Calculated properties

H trapped at a vacancy of Ta in TiTaN2 in I41/amd (H next to 1 N, one Ti atom moved from its own site to a site of Ta) was studied in DFT-r2SCAN (remark: not checked against measurements; the real crystal is probably full of vacancies, unlike this ideal one; the lone vacancy reconstructs, with one Ti atom moved from its own site to a site of Ta), where its interstitial H–vacancy binding energy without zero-point correction (positive = attractive) equals 0.93 eV and its vacancy trapping energy of interstitial hydrogen with zero-point correction (positive when trapping is favorable) equals 0.91 eV.